Computed values

r²SCAN predicts that tetragonal InPdY$_{2}$ in P4/mmm, No. 123 has a zz component of the In electric-field-gradient tensor in its principal axis system of -9.85 ×10²¹ V/m², an EFG asymmetry parameter η at the In site of 0.00, an abs(C$_{Q}$) for In of 184 MHz and a highest ν$_{NQR}$(In) of 30.6 MHz.